bare Rh(111), reaction HfCl4 → HfCl3* + Cl*, 0.99 nm² cell, gas at 10 Pa by transition-state theory on r2SCAN+rVV10 (remark: this method missed its lab check on sticking probabilities; r2SCAN+rVV10's magnetism here may be an artefact) → activation energy for reaction out of the adsorbed state from the Arrhenius equation at 250 °C 0.20 eV, log10 of the prefactor of the reaction from the adsorbed state in s⁻¹ at 250 °C 12.7, log10 of the forward rate constant from the adsorbed state (s⁻¹) at 250 °C 10.8, lg(k_rev/s⁻¹), T = 250 °C 11.2, log10(forward TOF / s⁻¹) at 250 °C, without the back reaction 4.1
amorphous Al2O3 with 7.2 OH per nm², reaction [C5H7O2]* + Ru(tmm)(CO)3 → [C5H7O2]Ru(tmm)(CO)2* + CO (Ru(tmm)(CO)3 = tricarbonyl(trimethylenemethane)ruthenium) at a full inhibitor layer of acetylacetone (enol) (bound by Hacac + OH* → C5H7O2* + H2O; 3.6 per nm²), 1.11 nm² cell, gas at 10 Pa by transition-state theory on rev-vdW-DF2//r2SCAN+rVV10 (remark: not checked against measurements; an unconfirmed saddle; one patch of a glass that a learned potential made; the slab has a lower form; with estimated vibrations) → activation energy for reaction out of the adsorbed state from the Arrhenius equation at 250 °C 1.74 eV, log10 of the forward rate constant from the adsorbed state (s⁻¹) at 250 °C -4.8, lg(k_rev/s⁻¹), T = 250 °C 9.7, log10 of the reaction probability at 250 °C -18.6